DFT results

Q: What does Kwant, on bands from HSE06 with spin-orbit coupling give for orthorhombic Li1 P3 Si2 (Cmc2_1) (donors: 10, acceptors: 10, bias: 0.3) (remark: or more, for an indirect gap, without phonons)?
A: The area-specific tunnel resistance at V = 0 is 5 log₁₀ of Ω cm².

Q: What does Kwant, on bands from HSE06 with spin-orbit coupling give for rhombohedral P3 Rb1 Zn4 (R-3m) (donors: 5, acceptors: 5, bias: 0.3) (remark: or more, for an indirect gap, without phonons)?
A: The area-specific tunnel resistance at V = 0 is 5 log₁₀ of Ω cm².